First-principles data

formula & system & method & remark & result \\
\hline
C in place of Hf at the 180° domain wall on (010) in polar orthorhombic (Pca21) Hf0.5Zr0.5O2 & with the tetragonal pattern reversed and the polar layers in register, which is locally Pbca, cations ordered in planes that alternate along c, charge 0, defect at (0, 0, 0) of the non-polar parent's cell, one defect per 53 Å² of wall & PBEsol on r²SCAN+rVV10 geometries & not checked against measurements; the two domains differ here, though by symmetry they shouldn't & binding energy of the defect to the domain wall, positive for attraction -0.004 eV; abs(ΔE) between the two domains 0.426 eV \\
wurtzite GaN with Ca replacing Ga at the 180° domain wall on (21$\bar{3}$0) & IDB*-type boundary kinked every 2½ cells, advancing by displacement of its kinks, defect in the -1 charge state, 87 Å² of wall per defect & r²SCAN on r²SCAN+rVV10 geometries & not checked against measurements; uncorrected for its images' field, which can attract the wall & binding energy of the defect to the domain wall, positive for attraction 0.189 eV; abs(ΔE) between the two domains 0.000 eV \\
O–H⁺ bonded proton at the (010)-plane 180° domain wall in Pca2₁ orthorhombic Hf$_{0.5}$Zr$_{0.5}$O$_2$ & with the tetragonal pattern reversed and the polar layers in register, which is locally Pbca, cations ordered in planes that alternate along c, charge +1, defect at (0.25, 0.75, 0.25) of the non-polar parent's cell, 3-fold O site, one defect per 53 Å² of wall & LDA on r²SCAN+rVV10 geometries & not checked against measurements; uncorrected for its images' field, which can attract the wall & binding energy of the defect to the domain wall, positive for attraction 0.016 eV; abs(ΔE) between the two domains 0.001 eV \\
Zr(Hf) substitutional point defect at the 180° domain wall with (010) wall plane in FE orthorhombic Pca2_1 Hf$_{0.5}$Zr$_{0.5}$O$_2$ & wall: locally Pbca with tetragonal pattern reversed and polar layers in register, cation order: alternating planes along c, charge: 0, defect position: (0, 0, 0) in nonpolar parent cell, wall area per defect: 53 Å² & r²SCAN+rVV10 & not checked against measurements & binding energy of the defect to the domain wall, positive for attraction 0.001 eV; abs(ΔE) between the two domains 0.001 eV \\
(Sc_Al)₂ complex at the 180° domain wall lying in the (21$\bar{3}$0) plane of wurtzite AlN & IDB* structure, kink-kink separation 2.5 cells, kink-mediated wall motion using the existing kinks, charge q = 0, defect at (0.333, 0.667, 0) + (-0.333, 0.333, 0.5) in nonpolar-parent fractional coordinates, areal density 1/(82 Å²) on the wall & LDA on r²SCAN+rVV10 geometries & not checked against measurements & binding energy of the defect to the domain wall, positive for attraction 0.048 eV; abs(ΔE) between the two domains 0.000 eV \\
substitutional Mg–Hf pair on Ga sites at the 180° (10$\bar{1}$0) domain wall of wurtzite GaN & zigzag IDB* with a defect of charge 0 per 99 Å² of wall, located at (0.333, 0.667, 0) and (-0.333, 0.333, -0.5) in non-polar parent coordinates & HSE06 on r²SCAN+rVV10 geometries & not checked against measurements; a deeper place may be missing & binding energy of the defect to the domain wall, positive for attraction 0.105 eV \\
wurtzite AlN with Zr replacing Al at the 180° domain wall on (10$\bar{1}$0) & inversion boundary IDB* with zigzag structure, defect with q = +1, periodic wall area 93 Å² per defect & HSE06 on r²SCAN+rVV10 geometries & not checked against measurements; uncorrected for its images' field, which can attract the wall & binding energy of the defect to the domain wall, positive for attraction 0.028 eV; abs(ΔE) between the two domains 0.000 eV \\
paired Si_Hf and V_O at the 180° DW on (010) in o-HfO$_2$ (Pca2_1) & tetragonal mode flipped at the wall with zero polar-layer shift (local Pbca stacking), total defect charge 0, sites (0, 0, 0) and (0.25, -0.25, 0.25) of the nonpolar prototype cell, 3-fold O site, areal pair density 1/(53 Å²) & PBEsol on r²SCAN+rVV10 geometries & not checked against measurements & binding energy of the defect to the domain wall, positive for attraction 0.073 eV; abs(ΔE) between the two domains 0.000 eV \\